First-principles data

rev-vdW-DF2//r²SCAN+rVV10 run on amorphous Al2O3 film surface with an areal OH density of 7.2/nm², inhibitor layer of ethanethiol (bound by EtSH + OH* → C2H5S* + H2O), supercell area of 1.11 nm² (remark: r2SCAN+rVV10 missed its lab check on layers' densities and losses; one patch of a glass that a learned potential made; the full layer is unfavourable at 200 °C and 100 Pa; the slab has a lower form) finished: reaction energy per newly adsorbed molecule as the surface density rises from 3.6 to 4.5 molecules/nm² = 0.24 eV, reaction energy per newly adsorbed molecule as the surface density rises from 4.5 to 5.4 molecules/nm² = 0.78 eV
ωB97M-V//ωB97X-D3(BJ) run on gaseous NbFCl3, name: trichlorofluoroniobium (remark: not checked against measurements) finished: ionisation energy (vertical) = 8.35 eV, IE_ad = 8.02 eV, electron affinity (vertical) = 1.87 eV, adiabatic electron affinity (AEA) = 2.42 eV, anion VDE = 2.84 eV
r²SCAN+rVV10//rev-vdW-DF2 run on CH2 adsorbed on Mo(110) precovered with 5.3 CH3 per nm², 1.12 nm² cell (remark: the same calculation in rev-vdW-DF2 missed its lab check on clean surfaces; the layer rearranges into a higher form than its reference, and a lower one may exist) finished: formation energy with CH4(g) and H2(g) as reference states = 0.65 eV, E_ads − E_ads(clean surface), positive if weaker = 0.46 eV
LDA run on zinc- and zirconium-codoped wurtzite AlN, with 16.7% and 16.7% of cation sites occupied, respectively, zero pressure, single Al32Zn8Zr8N48 SQS realization, uniform (no nucleation or domain walls) switching through the layered hexagonal structure (remark: the same calculation in r2SCAN+rVV10 missed its lab check; real films switch at far lower fields) finished: intrinsic coercive field from the maximum slope of the switching path, forward = 17.7 MV/cm, homogeneous-switching coercive field from the path's steepest slope, backward = 17.4 MV/cm
r²SCAN run on non-crystalline In-Ga oxide of metal composition In:Ga = 1:1, O atom (neighbours Ga at 1.88 Å (which has 4 O), Ga at 1.89 Å (4 O), In at 2.08 Å (5 O); 2.37 Å from the defect) at interstitial H (charge -1; as H on metal; nearest metals Ga at 1.7 Å, Ga at 2.2 Å, In at 2.3 Å, In at 2.9 Å and Ga at 3.1 Å) (remark: such values missed their lab check; a learned potential made the glass; usually not the lowest form at this charge; includes a lasting rearrangement of the glass) finished: ¹⁷O quadrupolar coupling constant C_Q = 4.81 MHz, quadrupole asymmetry parameter η = 0.60
r²SCAN run on Ru (space group P63/mmc), in uniaxial strain normal to (0001), lateral lattice held finished: lowest vibrational frequency of a small supercell strained 6% in tension (rigid translations removed, imaginary shown as negative) = 2.07 THz
PBE0-D3(BJ)//ωB97X-D3(BJ) run on the gas-phase dissociation InMe(OH2) → InMe + H2O (remark: not checked against measurements) finished: bond dissociation energy D_0 = 0.22 eV
unimolecular rate theory on PBE0-D3(BJ) run on gaseous Ta((CH3)3CN)(N(CH3)2)3, 10 Pa in a N2 background of 100 Pa (remark: the same calculation in ωB97M-V missed its lab check on main-group rates) finished: log10(total rate constant/s⁻¹) for single-step unimolecular thermal decomposition at 100 °C = -14.3, log10(total rate constant/s⁻¹) for single-step unimolecular thermal decomposition at 200 °C = -8.4, log10(total rate constant/s⁻¹) for single-step unimolecular thermal decomposition at 300 °C = -4.2, log10(total rate constant/s⁻¹) for single-step unimolecular thermal decomposition at 400 °C = -0.8, temperature needed for one-step unimolecular decomposition at a total rate of 0.01 s⁻¹ = 360 °C
rev-vdW-DF2 run on (0001)-oriented β-Si3N4 with 6.0 NH2 and 6.0 NH surface species per nm², band of the antisymmetric N-H stretch of NH2 bonded to Si (one mode per cell) at the reacting site after the step N-H* + MoF6 → N-MoF5* + HF, simulation cell of 1.5 nm² (remark: not checked against measurements; the product may have lower forms) finished: infrared band strength per cell for out-of-plane polarisation = 0.2 km/mol
r²SCAN+rVV10 run on clean TiSi2(001) with the C54 structure, MoCl5 adsorbed on a full inhibitor layer of pyridine (bound by pyridine → C5H4N* + H*; 3.8 per nm²), less one molecule per cell,, supercell area of 1.57 nm² (remark: the slab has a lower form) finished: shortest distance from the molecule's Cl to the surface's Ti = 2.36 Å, shortest distance from the molecule's Mo to the surface's Si = 2.57 Å, height of the precursor Mo atom above the topmost heavy atom of the undisturbed layer = -2.1 Å, q_Bader of the adsorbed molecule = -1.60 e
r²SCAN run on InGaZnO4 (space group P2/m, #10), Ga and Zn ordered in rows finished: phonon ω_max (168-site supercell, no LO/TO splitting) = 697 cm⁻¹
DLPNO-CCSD(T)/CBS//B3LYP-D4 plus ωB97M-V/SMD solvation run on hydrolysis of the Si–N bond in the silicon nitride cluster model Si(NHSiH3)2(NH2)-NH2 by water in aqueous solution, microsolvated by 3 additional waters, in pure water, associative channel (remark: this method missed its lab check; ωB97M-V's Si-N barriers are far below those from measured etch rates) finished: maximum Gibbs energy rise from the reactants or any minimum to a later transition state at 25 °C = 91.8 kJ mol⁻¹, log10 of the reaction rate per bond in 1/s from the Eyring equation for pure water at 25 °C = -3.3